At the non-spin-polarized r2SCAN+rVV10//rev-vdW-DF2 in VASP level, the reaction CH2OH* → CH2* + OH* on Ir(100) (remark: the same calculation in rev-vdW-DF2 missed its lab check; these minima needn't be the lowest) shows a forward reaction barrier relative to the local minimum directly before the TS of 0.605 eV and a transition-state energy relative to the local minimum just after it on the reaction path of 1.406 eV.